Calculated properties

- ZrKSe₂F (P2₁/m, #11): DFT (PBEsol) bulk modulus 27 GPa
- PtLa₂Se (R-3m, #166): PET-OMAD-S (machine-learned potential) bulk modulus 72 GPa